crystal & symmetry & functional & result \\
\hline
BaPt4Bi12 & Im-3 & r²SCAN+rVV10 & mean Ba Bader volume 28.5 Å^3; mean Pt Bader volume 24.8 Å^3; mean Bi Bader volume 30.4 Å^3 \\
Sc$_{6}$MgAl$_{5}$ & Cmmm & r2SCAN & mean Sc Bader volume 13.2 Å^3; mean Mg Bader volume 7.8 Å^3; mean Al Bader volume 29.9 Å^3 \\
YZrB$_{4}$ & P6/mmm & r2SCAN & mean Y Bader volume 13.5 Å^3; mean Zr Bader volume 11.8 Å^3; mean B Bader volume 10.4 Å^3 \\
Rb$_{2}$NaTlBr$_{6}$ & P2$_{1}$/c & r²SCAN+rVV10 & mean Rb Bader volume 28.8 Å^3; mean Na Bader volume 9.3 Å^3; mean Tl Bader volume 19.3 Å^3; mean Br Bader volume 40.6 Å^3 \\
Rb$_{2}$SrMgI$_{6}$ & R-3 & r²SCAN+rVV10 & mean Rb Bader volume 32.6 Å^3; mean Sr Bader volume 20.1 Å^3; mean Mg Bader volume 6.6 Å^3; mean I Bader volume 56.1 Å^3 \\
Y$_{8}$BTe$_{4}$Se$_{3}$ & R-3m & r²SCAN+rVV10 & mean Y Bader volume 16.5 Å^3; mean B Bader volume 27.1 Å^3; mean Te Bader volume 39.8 Å^3; mean Se Bader volume 31.9 Å^3 \\
MgHf$_{4}$N$_{5}$ & I4/m & r2SCAN & mean Mg Bader volume 4.6 Å^3; mean Hf Bader volume 10.9 Å^3; mean N Bader volume 13.0 Å^3 \\
Tb$_{2}$Rh$_{3}$Si$_{5}$ & C2/c & r2SCAN & mean Tb Bader volume 15.9 Å^3; mean Rh Bader volume 19.5 Å^3; mean Si Bader volume 14.5 Å^3 \\